DFT results

According to r²SCAN+rVV10, a surface Ge atom (bonded to Si and Ge, and to Mo of the adsorbate; 0.5 Å below the adsorbate-free surface's top heavy atom) beside reacted MoO2Cl2 (split into ClMoO2 (on Ge and Si) and Cl (on Si)) on uncovered (100) face of Si₀.₅Ge₀.₅, reconstructed into asymmetric dimers with primitive (2×2) periodicity (θ = 0.82 nm⁻²) (remark: one random arrangement of the alloy; other products may be lower) has a bond length Ge-Si of 2.41 Å, a bond length Ge-Ge of 2.44 Å and a bond length Ge-Mo (to the adsorbate) of 2.45 Å.